Simulation summary

DFT-PBEsol gives the neutral point defect Ag_Mg (next to 4 Ag, 7 Mg and 3 Rh) in Mg₆RhAg₂ [P3̄m1] (36-atom supercell, elemental reference states) a formation enthalpy of 0.7 eV. SevenNet-l3i5 (machine-learned potential) gives As substituting for Se (next to 3 Cd and 1 Mg) in MgCd6ZnSe8 [I-4m2] (1 in 16) (remark: doubtful) a substitution energy of 1.7 eV. MS1 gives the (100) Zr₂AuGe₂ surface [P4/mbm] (thickness t = 10.2 Å) a DOS near E_F (about ±0.2 eV) of 0.637 states/eV per atom. DFT-PBEsol gives Sc2Co3Au4 [Fmmm] a ΔE_f of -0.4 eV per atom. DFT-r2SCAN predicts that Zn substituting for Bi in Fr2AgBiCl6 [Fm-3m] (1 in 4) (remark: doubtful: a reported test of magnetic order or of stability may not show what is said of it) has a substitution energy of 0.7 eV. DFT-r2SCAN gives the (001) surface of NbV2Ga2 [C2/m] (14.5 Å film) (remark: doubtful: the cells may be in different spin or electronic states, so their differences needn't come from the stated change) a DOS near E_F (about ±0.2 eV) of 0.797 states/eV per atom. DFT-r2SCAN predicts that C40 VSi2 [P6222] has a cell parameter a of 4.532 Å, a lattice parameter c of 6.321 Å, a density ρ of 4.746 g/cm^3, an avg. NN distance r_NN of 2.472 Å and a minimum nearest-neighbour distance of 2.463 Å. In experiments on VSi2 (P6222), a = 4.571 Å (hexagonal) and the density is 4.63 g/cm³ (C40). MVS predicts that Cd3SnTe4 [I-42m] has a calculated largest eigenvalue gap in the neighborhood of the Fermi level of 1.343 eV and a calculated E_gap (HOMO-LUMO) of 1.343 eV. rVV10 predicts that a free-standing 2D crystal of In₃Ga₃SeTe₅ [Cm] (2 layers thick) has a calculated E_g^dir of 0.958 eV. DFT (LDA) gives the neutral point defect Hgᵢ in Hg₂Zn₅Se₂Te₅ [P1] (28-atom supercell, elemental reference states) (remark: doubtful: it includes the strain energy of another functional's geometry) a formation enthalpy of 1.4 eV. MEAM (force field) predicts that the (311) Pd surface (thickness t = 5.8 Å) has an E_surf of 1.7 J/m^2. In experiments on Pd (fcc, Fm-3m), the mean surface energy is 2.1 J/m². DFT-r2SCAN gives the point defect Sn_Sc in ScTe [P6₃/mmc] (doped with 6.25% tin) a cell parameter a of 4.150 Å, a lattice parameter c of 13.89 Å, an average distance from the impurity site to the 6 nearest atoms of 3.073 Å and a per-atom volume change ΔV/V_0 of 1.960 %. DD-RSH-CAM predicts that the neutral point defect Hᵢ in AgCN₄H₄ [P1̄] (40-atom simulation cell) (remark: doubtful: differences from other cells or methods may come from unequal k-meshes, smearings or other settings) has a maximum local spin moment of 0.285 μB. DFT-r2SCAN predicts that BaLaPd2As2 [P-3m1] has a cell parameter a of 4.380 Å and a lattice parameter c of 8.784 Å. DFT-r2SCAN predicts that Cr₂Ga [I4/mmm] has a cell parameter a of 2.943 Å, a density ρ of 7.877 g/cm^3, an avg. NN distance r_NN of 2.441 Å and a mean nearest-neighbour (NN) distance of chromium for a coordination number of 8 of 2.480 Å. DFT-PBEsol gives the point defect Ag_Pd in La₂CoPdC [P4/mmm] (1/6 substitution) a DOS near E_F (about ±0.4 eV) of 0.559 states/eV per atom. rSCAN predicts that the neutral point defect V_Li (4-fold site) in anticotunnite Li₂S (48-atom supercell, Li-rich conditions) (remark: doubtful: it includes the strain energy of another functional's geometry) has a formation enthalpy of 3.4 eV. DFT (LDA) gives the (101) Mg₃PtAu₂ surface [P4/mmm] (thickness t = 12.1 Å) (remark: doubtful: it includes the strain energy of another functional's geometry) an E_surf of 1.4 J/m^2. DFT-r2SCAN predicts that the (110) InSn₂Sb surface [I4̄2d] (thickness t = 9.3 Å) has a DOS near E_F (about ±0.2 eV) of 0.171 states/eV per atom. DFT-HSE06 gives the point defect Pd_Ca in scheelite-type CaMoO₄ [I4₁/a] (1/4 substitution) a substitution energy of 7.9 eV. r2SCAN+rVV10 gives the point defect Co_C (site 1 of 2) in graphite (C) [P6₃/mmc] (doped with 6.25% cobalt) a spectral reflectance at 589 nm of 19.97 %, a refractive index n (λ = 589 nm) of 1.607, an Im(ñ) at 589 nm of 1.111, a refractive index n (λ = 193 nm) of 0.835 and an Im(ñ) at 193 nm of 1.010. r2SCAN+rVV10 predicts that a free-standing 2D crystal of Cu₂Te [Cmcm] (1-layer) (remark: doubtful) has a work function of 4.4 eV. HISS gives the (100) BaMgGa₃ surface [I4̄m2] (thickness t = 13.5 Å) a DOS near E_F (about ±0.2 eV) of 0.368 states/eV per atom. MACE-MPA-0+D3(BJ) (machine-learned potential) predicts that a neutral Zn vacancy in a sheet of MgZnBi (24-atom cell, from the pure elements) has a formation enthalpy of -0.2 eV.